Q: What does LAK with a full core hole on r2SCAN geometries give for an O atom (neighbours In at 2.07 Å (which has 6 O), In at 2.12 Å (6 O), In at 2.21 Å (6 O), Zn at 2.30 Å (5 O)) in amorphous In-Ga-Zn oxide (In:Ga:Zn = 10:1:1) (defect-free, quenched sample 3, 1 eV broadening, energy scale calibrated to ZnO's measured peak) (remark: not checked against measurements; a learned potential made the glass)?
A: The peak cross-section of the O K-edge absorption (1st of 2 peaks) is 0.95 Mb and the peak cross-section of the O K-edge absorption (2nd of 2 peaks) is 0.76 Mb.

Task: estimate the LAK with a full core hole on r2SCAN geometries result for an O atom (neighbours Ga at 1.83 Å (which has 4 O), Zn at 1.95 Å (4 O), In at 2.21 Å (6 O), Zn at 2.26 Å (4 O); 2.95 Å from the defect) at an O vacancy (charge 0; the missing O was bonded to 1 In, 1 Ga and 1 Zn; nearest metals Ga at 1.6 Å, Zn at 1.8 Å, In at 2.0 Å, Zn at 3.4 Å and Ga at 3.5 Å) in amorphous In-Ga-Zn oxide (In:Ga:Zn = 1:2:1) (1 eV broadening, energy scale calibrated to ZnO's measured peak) (remark: not checked against measurements; a learned potential made the glass).
Answer: peak cross-section of the O K-edge absorption (1st of 4 peaks) 0.86 Mb, peak cross-section of the O K-edge absorption (2nd of 4 peaks) 0.76 Mb, peak cross-section of the O K-edge absorption (3rd of 4 peaks) 0.80 Mb and peak cross-section of the O K-edge absorption (4th of 4 peaks) 0.88 Mb

Q: What does r2SCAN with half a core hole give for an O atom (neighbours Ga at 1.89 Å (which has 4 O), Zn at 1.97 Å (4 O), Zn at 2.01 Å (4 O), Zn at 2.04 Å (4 O); 2.21 Å from the defect) at an O vacancy (charge +2; the missing O was bonded to 2 Ga and 1 Zn; nearest metals Ga at 1.7 Å, Zn at 1.9 Å, Ga at 1.9 Å, Zn at 3.3 Å and In at 3.3 Å) in amorphous multicomponent oxide with In, Ga and Zn cations in a mole ratio of 1:1:2 (broadening of 1 eV, energy axis shifted so the ZnO peak matches experiment) (remark: not checked against measurements; a learned potential made the glass; the structure isn't a minimum in HSE06; includes a lasting rearrangement of the glass)?
A: The peak cross-section of the O K-edge absorption (1st of 3 peaks) is 1.45 Mb, the peak cross-section of the O K-edge absorption (2nd of 3 peaks) is 1.28 Mb and the peak cross-section of the O K-edge absorption (3rd of 3 peaks) is 0.46 Mb.

Q: What does r2SCAN with a full core hole give for an O atom (neighbours Ga at 1.88 Å (which has 5 O), Zn at 1.96 Å (4 O), Zn at 2.02 Å (4 O), In at 2.23 Å (6 O)) in amorphous InGaZnO₄ quenched at 3 K/ps (undefected host, quenched structure no. 1, broadening width 1 eV, energies corrected to reproduce the experimental peak in ZnO) (remark: not checked against measurements; a learned potential made the glass)?
A: The peak cross-section of the O K-edge absorption (1st of 3 peaks) is 1.25 Mb, the peak cross-section of the O K-edge absorption (2nd of 3 peaks) is 0.87 Mb and the peak cross-section of the O K-edge absorption (3rd of 3 peaks) is 0.39 Mb.

Task: estimate the r2SCAN with half a core hole result for an O atom (neighbours Zn at 1.94 Å (which has 3 O), In at 2.09 Å (6 O), In at 2.16 Å (6 O); 3.1 Å from the defect) at an O vacancy (charge 0; the missing O was bonded to 1 In, 1 Ga and 1 Zn; nearest metals Zn at 1.5 Å, Ga at 1.7 Å, In at 2.7 Å, Zn at 3.2 Å and Zn at 3.4 Å) in amorphous In-Ga-Zn oxide (In:Ga:Zn = 5:1:6) (1 eV broadening, energy scale calibrated to ZnO's measured peak) (remark: not checked against measurements; a learned potential made the glass; it may ionize in a larger cell).
Answer: peak cross-section of the O K-edge absorption (1st of 4 peaks) 0.70 Mb, peak cross-section of the O K-edge absorption (2nd of 4 peaks) 0.70 Mb, peak cross-section of the O K-edge absorption (3rd of 4 peaks) 1.05 Mb and peak cross-section of the O K-edge absorption (4th of 4 peaks) 0.44 Mb

Q: What does LAK with a full core hole on r2SCAN geometries give for an O atom (neighbours Zn at 1.94 Å (which has 4 O), Zn at 1.99 Å (4 O), Zn at 2.00 Å (4 O), Zn at 2.22 Å (5 O)) in amorphous ternary oxide containing indium and zinc in a mole ratio of 1 to 3 (undefected host, quenched structure no. 2, broadening width 1 eV, energies corrected to reproduce the experimental peak in ZnO) (remark: not checked against measurements; a learned potential made the glass)?
A: The peak cross-section of the O K-edge absorption (1st of 3 peaks) is 1.06 Mb, the peak cross-section of the O K-edge absorption (2nd of 3 peaks) is 0.40 Mb and the peak cross-section of the O K-edge absorption (3rd of 3 peaks) is 0.44 Mb.

Q: What does LAK with a full core hole on r2SCAN geometries give for an O atom (neighbours Ga at 1.95 Å (which has 5 O), In at 2.06 Å (5 O), In at 2.10 Å (6 O)) in amorphous multicomponent oxide with In, Ga and Zn cations in a mole ratio of 3:1:2 (undefected host, quenched structure no. 1, broadening width 1 eV, energies corrected to reproduce the experimental peak in ZnO) (remark: not checked against measurements; a learned potential made the glass)?
A: The peak cross-section of the O K-edge absorption (1st of 2 peaks) is 1.04 Mb and the peak cross-section of the O K-edge absorption (2nd of 2 peaks) is 0.63 Mb.

Task: estimate the r2SCAN with half a core hole result for an O atom (neighbours In at 2.09 Å (which has 6 O), In at 2.14 Å (5 O), In at 2.17 Å (6 O), In at 2.20 Å (5 O); 3.01 Å from the defect) at an O vacancy (charge 0; the missing O was bonded to 4 In; nearest metals In at 1.6 Å, In at 1.8 Å, In at 2.2 Å, In at 2.5 Å and In at 3.6 Å) in In₂O₃ with an amorphous structure (broadening of 1 eV, energy axis shifted so the ZnO peak matches experiment) (remark: not checked against measurements; a learned potential made the glass).
Answer: peak cross-section of the O K-edge absorption (1st of 2 peaks) 0.83 Mb and peak cross-section of the O K-edge absorption (2nd of 2 peaks) 1.09 Mb

Q: What does r2SCAN with half a core hole give for an O atom (neighbours Ga at 1.84 Å (which has 3 O), Zn at 1.96 Å (4 O), In at 2.07 Å (6 O); 3.0 Å from the defect) at an O vacancy (charge 0; the missing O was bonded to 1 Ga and 2 Zn; nearest metals Zn at 1.5 Å, Ga at 1.6 Å, Zn at 1.8 Å, Zn at 3.4 Å and In at 3.6 Å) in amorphous multicomponent oxide with In, Ga and Zn cations in a mole ratio of 1:1:4 (broadening of 1 eV, energy axis shifted so the ZnO peak matches experiment) (remark: not checked against measurements; a learned potential made the glass)?
A: The peak cross-section of the O K-edge absorption (1st of 2 peaks) is 0.82 Mb and the peak cross-section of the O K-edge absorption (2nd of 2 peaks) is 0.88 Mb.

Task: estimate the LAK with a full core hole on r2SCAN geometries result for an O atom (neighbours Ga at 1.82 Å (which has 4 O), In at 2.14 Å (5 O), In at 2.19 Å (5 O)) in amorphous In-Ga oxide (In:Ga = 3:1) (defect-free, quenched sample 3, 1 eV broadening, energy scale calibrated to ZnO's measured peak) (remark: not checked against measurements; a learned potential made the glass).
Answer: peak cross-section of the O K-edge absorption (1st of 3 peaks) 1.13 Mb, peak cross-section of the O K-edge absorption (2nd of 3 peaks) 0.74 Mb and peak cross-section of the O K-edge absorption (3rd of 3 peaks) 0.57 Mb

Q: What does r2SCAN with half a core hole give for an O atom (neighbours Ga at 1.80 Å (which has 4 O), Ga at 1.85 Å (4 O), Zn at 2.06 Å (4 O); 3.22 Å from the defect) at an O vacancy (charge +2; the missing O was bonded to 2 Ga and 1 Zn; nearest metals Ga at 1.8 Å, Zn at 2.0 Å, Ga at 2.7 Å, Zn at 3.0 Å and Zn at 3.5 Å) in amorphous multicomponent oxide with In, Ga and Zn cations in a mole ratio of 1:3:6 (broadening of 1 eV, energy axis shifted so the ZnO peak matches experiment) (remark: not checked against measurements; a learned potential made the glass; includes a lasting rearrangement of the glass)?
A: The peak cross-section of the O K-edge absorption (1st of 2 peaks) is 1.22 Mb and the peak cross-section of the O K-edge absorption (2nd of 2 peaks) is 0.83 Mb.

Q: What does r2SCAN with half a core hole give for an O atom (neighbours Zn at 1.92 Å (which has 4 O), Zn at 1.94 Å (4 O), Zn at 1.96 Å (4 O), In at 2.17 Å (6 O); 2.98 Å from the defect) at an O vacancy (charge 0; the missing O was bonded to 2 In and 2 Zn; nearest metals In at 1.7 Å, Zn at 2.1 Å, In at 2.2 Å, Zn at 2.6 Å and Ga at 3.2 Å) in amorphous In-Ga-Zn oxide (In:Ga:Zn = 3:1:1) (1 eV broadening, energy scale calibrated to ZnO's measured peak) (remark: not checked against measurements; a learned potential made the glass)?
A: The peak cross-section of the O K-edge absorption (1st of 2 peaks) is 1.13 Mb and the peak cross-section of the O K-edge absorption (2nd of 2 peaks) is 0.50 Mb.

Task: estimate the r2SCAN with a full core hole result for an O atom (of a hydroxyl; neighbours Ga at 1.96 Å (which has 4 O), In at 2.28 Å (5 O), In at 2.35 Å (5 O); H at 0.972 Å; 0.97 Å from the defect) at interstitial H (charge +1; as a hydroxyl; nearest metals Ga at 2.4 Å, In at 2.7 Å, In at 2.7 Å, Ga at 2.9 Å and Ga at 3.1 Å) in amorphous multicomponent oxide with In, Ga and Zn cations in a mole ratio of 4:1:1 (broadening of 1 eV, energy axis shifted so the ZnO peak matches experiment) (remark: not checked against measurements; a learned potential made the glass).
Answer: peak cross-section of the O K-edge absorption (1st of 2 peaks) 1.61 Mb and peak cross-section of the O K-edge absorption (2nd of 2 peaks) 1.04 Mb

Q: What does LAK with a full core hole on r2SCAN geometries give for an O atom (neighbours Ga at 1.87 Å (which has 4 O), Ga at 1.91 Å (4 O), Ga at 1.93 Å (5 O); 2.3 Å from the defect) at an O vacancy (charge +2; the missing O was bonded to 3 Ga; nearest metals Ga at 2.0 Å, Ga at 2.1 Å, Ga at 2.7 Å, Ga at 3.0 Å and Ga at 3.0 Å) in Ga₂O₃ with an amorphous structure (broadening of 1 eV, energy axis shifted so the ZnO peak matches experiment) (remark: not checked against measurements; a learned potential made the glass)?
A: The peak cross-section of the O K-edge absorption (1st of 3 peaks) is 1.57 Mb, the peak cross-section of the O K-edge absorption (2nd of 3 peaks) is 0.99 Mb and the peak cross-section of the O K-edge absorption (3rd of 3 peaks) is 0.43 Mb.

Q: What does r2SCAN with half a core hole give for an O atom (neighbours Zn at 1.89 Å (which has 4 O), Zn at 1.98 Å (4 O), In at 2.04 Å (6 O), In at 2.15 Å (6 O)) in amorphous In-Zn oxide (In:Zn = 1:1) (defect-free, quenched sample 4, 1 eV broadening, energy scale calibrated to ZnO's measured peak) (remark: not checked against measurements; a learned potential made the glass)?
A: The peak cross-section of the O K-edge absorption (1st of 2 peaks) is 0.92 Mb and the peak cross-section of the O K-edge absorption (2nd of 2 peaks) is 1.14 Mb.

Task: estimate the LAK with a full core hole on r2SCAN geometries result for an O atom (neighbours Zn at 1.88 Å (which has 3 O), Zn at 1.94 Å (4 O), In at 2.03 Å (6 O); 3.02 Å from the defect) at an O vacancy (charge 0; the missing O was bonded to 1 In and 3 Zn; nearest metals Zn at 1.5 Å, Zn at 1.6 Å, In at 2.0 Å, Zn at 3.1 Å and Ga at 3.6 Å) in amorphous In-Ga-Zn oxide (In:Ga:Zn = 2:1:2) (1 eV broadening, energy scale calibrated to ZnO's measured peak) (remark: not checked against measurements; a learned potential made the glass).
Answer: peak cross-section of the O K-edge absorption (1st of 4 peaks) 0.91 Mb, peak cross-section of the O K-edge absorption (2nd of 4 peaks) 0.73 Mb, peak cross-section of the O K-edge absorption (3rd of 4 peaks) 0.63 Mb and peak cross-section of the O K-edge absorption (4th of 4 peaks) 0.37 Mb

Task: estimate the LAK with a full core hole on r2SCAN geometries result for an O atom (neighbours Ga at 1.87 Å (which has 5 O), Ga at 1.90 Å (4 O), Zn at 1.98 Å (4 O); 3.96 Å from the defect) at an O vacancy (charge +2; the missing O was bonded to 1 In, 1 Ga and 1 Zn; nearest metals In at 2.2 Å, Ga at 2.5 Å, Zn at 2.7 Å, Zn at 3.0 Å and Ga at 3.8 Å) in amorphous multicomponent oxide with In, Ga and Zn cations in a mole ratio of 1:3:2 (broadening of 1 eV, energy axis shifted so the ZnO peak matches experiment) (remark: not checked against measurements; a learned potential made the glass; includes a lasting rearrangement of the glass).
Answer: peak cross-section of the O K-edge absorption (1st of 2 peaks) 1.28 Mb and peak cross-section of the O K-edge absorption (2nd of 2 peaks) 0.60 Mb

Q: What does r2SCAN with a full core hole give for an O atom (of a hydroxyl; neighbours Zn at 2.02 Å (which has 5 O), Zn at 2.03 Å (4 O), In at 2.45 Å (6 O); H at 0.973 Å; 0.97 Å from the defect) at interstitial H (charge +1; as a hydroxyl; nearest metals Zn at 2.4 Å, In at 2.5 Å, Zn at 2.5 Å, In at 2.6 Å and In at 2.6 Å) in amorphous multicomponent oxide with In, Ga and Zn cations in a mole ratio of 4:2:3 (broadening of 1 eV, energy axis shifted so the ZnO peak matches experiment) (remark: not checked against measurements; a learned potential made the glass)?
A: The peak cross-section of the O K-edge absorption (1st of 2 peaks) is 1.18 Mb and the peak cross-section of the O K-edge absorption (2nd of 2 peaks) is 1.42 Mb.

Q: What does LAK with a full core hole on r2SCAN geometries give for the mean spectrum of 32 random O atoms in amorphous multicomponent oxide with In, Ga and Zn cations in a mole ratio of 2:1:1 (undefected, smeared by 1 eV, with the energy correction that puts the ZnO peak at its measured position) (remark: not checked against measurements; a learned potential made the glass)?
A: The peak cross-section of the O K-edge absorption (1st of 2 peaks) is 0.85 Mb and the peak cross-section of the O K-edge absorption (2nd of 2 peaks) is 0.70 Mb.